DFT results

According to WC, MnRhAsO (Pmmn, orthorhombic) (AFM ↑↓↑↓) has a magnetic moment of 0.00 Bohr magnetons per atom.
According to HISS, C24H16 (P21) (at 4 GPa) has an electron effective mass m* of 1.62 m0.